Ti solutes at the symmetric Σ3 (111)[1-10] tilt boundary in bcc Mo, solute in place of Mo, solute density per area 2.91 nm⁻² by r²SCAN (remark: the solute's site lies off the boundary plane) => minimum Ti-Mo distance 2.68 Å, Bader-analysis charge state of the titanium solute (negative = electrons gained) 1.20 e, grain boundary expansion relative to the clean boundary, measured along the boundary normal 0.00 Å